Formula & Symmetry & Theory & Result \\
\hline
ZnSe$_2$·5H$_2$O & P2$_1$, No. 4 & r2SCAN+rVV10 & energy of formation -0.93 eV/atom \\
VTaSc$_2$C$_4$ & P6$_3$/mmc, No. 194 & r2SCAN & energy of formation -0.76 eV/atom \\
Al2Cr2S5 & P-3m1 & r2SCAN & volume 19.5 Å³/atom \\
Al$_2$NiMg$_2$Y & Cmcm, No. 63 & PBE & density 3.57 g/cm³; energy above competing phases -5 meV/atom; cohesive energy 3.58 eV/atom; states at Fermi level 0.36 per eV per atom \\